Computed values

Q: What does rev-vdW-DF2//r2SCAN+rVV10 give for the reaction C6H6O3P* + H* → C6H6 + HO3P* at a full inhibitor layer of phenylphosphonic acid (bound by PhPO3H2 + OH* → PC6H5O3* + H* + H2O; 3.3 per nm²) on amorphous HfO2 with 6.7 OH per nm² (1.19 nm² cell) (remark: r2SCAN+rVV10 missed its lab check on layers' densities and losses; one patch of a glass that a learned potential made)?
A: The kinetic barrier is 2.30 eV.

Task: estimate the optB88-vdW//r2SCAN+rVV10 result for the reaction Ru(CO)3(dmbd·H)* + H2 → RuH(CO)3* + dmbd·H2 on TiN(111), with a full layer of O in the places of the next N, and H on one O in three, carrying the product of O-H* + Ru(dmbd)(CO)3 → O-Ru(CO)3(dmbd·H)* (lateral cell area: 0.93 nm²) (remark: not checked against measurements; the reference surface relaxed to a lower form).
Answer: net reaction energy with reactants and products at infinite separation 0.40 eV